Computed values

formula	space group	method	E_form [eV/atom]
orthorhombic ordered W0.5Mo0.5S0.5Se1.5	Pmc21, no. 26	r2SCAN+D3(BJ)	-0.8
monoclinic Y5LaAs5P	Cm, no. 8	PET-MAD-S 1.6 (machine-learned potential)	-1.8